Computed values

Q: What does r2SCAN give for a 2D sheet of PbGeS₂ (remark: doubtful: the cell and its end members may not have kept one structure)?
A: The energy of mixing from PbS and GeS as such sheets is 24.55 meV/atom.

Q: What does SevenNet-l3i5 (machine-learned potential) give for a 2D sheet of Pb₃GeS₄ (remark: doubtful: the cell and its end members may not have kept one structure)?
A: The energy of mixing from PbS and GeS as such sheets is 23.41 meV/atom.